Simulation summary

Q: What does MACE-MPA-0 (machine-learned potential) give for AgCu₂Ru (P3m1, trigonal)?
A: The shear modulus (VRH average) is 51.44 GPa, the VRH Young's modulus is 137.8 GPa, the C11 is 235.7 GPa, the C12 is 135.6 GPa, the C13 is 82.82 GPa and the C33 is 221.3 GPa.

Task: estimate the MACE-MPA-0 (machine-learned potential) result for PbSrNa₂Br₆ (R3, rhombohedral).
Answer: cell volume per atom 35.0 Å³/atom

Q: What does OFR2 give for Al₃NbTi₂ (Cmmm, orthorhombic)?
A: The N(E) within ~0.2 eV of EF is 0.650 states/eV per atom.

Task: estimate the PBEsol result for RuCu4 (R-3m).
Answer: bulk elastic modulus 196 GPa

Task: estimate the PBEsol result for Ga₃CuBa (I4mm, tetragonal).
Answer: cell volume per atom 20.6 Å³/atom

Task: estimate the optPBE-vdW result for Cd₃PbSe₃Te (Pmm2, orthorhombic) (ε_biax = -3% in the (010) plane).
Answer: cell volume per atom 33.6 Å³/atom

Q: What does PBEsol give for CuScY (P4/nmm, tetragonal)?
A: The cell volume per atom is 21.8 Å³/atom.

Q: What does PET-MAD-S 1.6 (machine-learned potential) give for Ta2Nb2CN (P3m1)?
A: The cell volume per atom is 13.8 Å³/atom.

Task: estimate the r2SCAN result for PbCoFeCr (F4̄3m, cubic).
Answer: formation enthalpy 0.61 eV atom⁻¹

Q: What does r2SCAN give for CdRuCaH₆ (Cm, monoclinic)?
A: The ε(0) is 20.5.

Q: What does r2SCAN give for Zn₂Li₂AsP (Cm, monoclinic)?
A: The lattice parameter a is 14.98 Å, the b is 4.065 Å, the lattice parameter c is 7.039 Å, the theoretical density is 4.397 g/cm³, the avg. NN distance rNN is 2.490 Å and the lattice parameter β (conventional cell) is 118.0 deg.

Task: estimate the HISS result for CaAu2 (Imma).
Answer: N(E) within ~0.2 eV of EF 0.263 states/eV per atom